At the DFT (PBE) level, the (001) surface of MnP-type PtGe (space group Pnma) (9.1 Å film) shows a surface energy of 1.11 J/m².

At the DFT (PBE) level, the (11-20) facet of CuGaAsBr (space group R3m, no. 160) (thickness t = 6.1 Å) shows a surface energy of 0.31 J/m².

According to revPBE, the (11-20) facet of NaNbO2 (space group P63/mmc, no. 194) (thickness t = 6.0 Å) (remark: doubtful: it includes the strain energy of another functional's geometry) has a surface energy of 1.65 J/m².

According to PBE+D3, the (11-20) facet of ilmenite-type magnesium metasilicate (thickness t = 9.4 Å) (remark: doubtful: it includes the strain energy of another functional's geometry) has a surface energy of 1.85 J/m².

At the DFT (PBE) level, the (11-20) facet of GaAl4As5 (space group R3m, no. 160) (thickness t = 4.1 Å) shows a surface energy of 0.54 J/m².

At the DFT (r2SCAN) level, the (0 1 0) facet of C54 titanium digermanide (space group Fddd, no. 70) (thickness t = 10.8 Å) (remark: doubtful: it includes the strain energy of another functional's geometry) shows a surface energy of 1.34 J/m².

According to DFT (PBE), the (1 1 0) facet of InLiO (space group P4/mmm, no. 123) (thickness t = 8.6 Å) has a surface energy of 0.37 J/m².

According to r²SCAN+D3(BJ), the (1 1 0) facet of Na3Cl2Br (space group I4/mmm, no. 139) (thickness t = 5.7 Å) (remark: doubtful: it includes the strain energy of another functional's geometry) has a surface energy of 0.27 J/m².

At the DFT (r2SCAN) level, the (1 1 0) facet of zinc-blende aluminum arsenide (space group F-43m, no. 216) (thickness t = 18.1 Å) shows a surface energy of 0.86 J/m².

According to DFT (LDA), the (010) surface of Pb2ZrTiO6 (space group Amm2) (8.0 Å film) (remark: doubtful: it includes the strain energy of another functional's geometry) has a surface energy of 0.97 J/m².

At the DFT (r2SCAN) level, the (11-20) facet of aluminum monoxycarbide (space group P-6m2, no. 187) (thickness t = 6.9 Å) shows a surface energy of 1.36 J/m².

According to DFT (r2SCAN), the (1 0 0) facet of CoCu (space group C2/m, no. 12) (thickness t = 12.1 Å) (remark: doubtful: it includes the strain energy of another functional's geometry) has a surface energy of 1.84 J/m².